With r2SCAN+D4, we obtain for an atomically thin sheet of GaS (+1.2% in-plane biaxial strain) an E(ε) − E(0) of 2.517 meV/atom and a mean in-plane 2D stress (positive = tensile) of 1.318 N/m.

With PBE+D3(BJ), we obtain for SnPbAs<sub>2</sub> (space group R3m, rhombohedral) ((0001) plane strained biaxially by +0.8%) an E(ε) − E(0) of 0.822 meV/atom and a mean in-plane stress σ<sub>∥</sub> (positive = tensile) of 0.555 GPa.